DFT results

When atomic Cl adsorbed on amorphous Si2N2O with 1.7 NH2, 3.4 OH and 3.4 NH per nm² (0.85 adsorbates per nm²) is calculated with r²SCAN+rVV10 (remark: one small patch, and a learned potential made the glass; the surface is metastable, as it has a lower form), the length of the shortest adsorbate-to-surface Cl-N bond is 2.53 Å and the shortest H···Cl hydrogen-bond distance (surface O-H donor) is 2.39 Å.
We ran r²SCAN+rVV10 on a single Cl atom on GaN(0001) whose outermost Ga atoms carry NH2 (75%) and NH3 (25%) (0.95 adsorbates per nm²) (remark: the slab has an unscreened polarization field) and found that its length of the shortest adsorbate-to-surface Cl-N bond is 2.48 Å and its shortest H···Cl hydrogen-bond distance (surface N-H donor) is 2.17 Å.
We ran r²SCAN+rVV10 on Cl2/AlN(0001) with NH2 and NH3 on the top-layer Al atoms in a 3:1 ratio (molecular adsorption, coverage 1.00 nm⁻²) (remark: the slab has an unscreened polarization field) and found that its length of the shortest adsorbate-to-surface Cl-N bond is 2.27 Å, its shortest H···Cl hydrogen-bond distance (surface N-H donor) is 2.23 Å and its largest Δd(Cl-Cl) on adsorption is 0.177 Å.
When Cl2 adsorbed on amorphous Si3N4 with 4.3 NH2 and 4.3 NH per nm² (molecular adsorption, coverage 0.86 nm⁻²) is calculated with r²SCAN+rVV10 (remark: one small patch, and a learned potential made the glass; the surface is metastable, as it has a lower form), the length of the shortest adsorbate-to-surface Cl-N bond is 2.10 Å, the shortest H···Cl hydrogen-bond distance (surface N-H donor) is 2.34 Å and the largest Δd(Cl-Cl) on adsorption is 0.277 Å.